DFT results

crystal  case  method  remark  result
amorphous In-Ga-O with In:Ga = 1:5  O atom (neighbours Ga at 1.87 Å (which has 4 O), Ga at 1.93 Å (4 O), Ga at 2.01 Å (4 O); 1.69 Å from the defect) at an O vacancy (charge +2; the missing O was bonded to 3 Ga; nearest metals Ga at 1.7 Å, Ga at 2.1 Å, Ga at 2.2 Å, Ga at 2.4 Å and Ga at 3.2 Å), 1 eV broadening, energy scale calibrated to ZnO's measured peak  r2SCAN with a full core hole  such values missed their lab check; a learned potential made the glass  onset of the O K-edge absorption (where the cross-section reaches 0.25 Mb) 532.81 eV; centroid of the O K-edge absorption (over 528 to 548 eV) 538.39 eV; peak energy of the O K-edge absorption (1st of 2 peaks) 534.5 eV; peak energy of the O K-edge absorption (2nd of 2 peaks) 537.6 eV
amorphous In-Ga oxide (In:Ga = 2:1)  O atom (neighbours Ga at 1.83 Å (which has 4 O), Ga at 1.88 Å (4 O), In at 2.45 Å (7 O), In at 2.62 Å (6 O)), defect-free, quenched sample 1, 1 eV broadening, energy scale calibrated to ZnO's measured peak  r2SCAN with half a core hole  such values missed their lab check; a learned potential made the glass  onset of the O K-edge absorption (where the cross-section reaches 0.25 Mb) 532.30 eV; centroid of the O K-edge absorption (over 528 to 548 eV) 538.92 eV; peak energy of the O K-edge absorption (1st of 3 peaks) 534.3 eV; peak energy of the O K-edge absorption (2nd of 3 peaks) 537.3 eV; peak energy of the O K-edge absorption (3rd of 3 peaks) 542.6 eV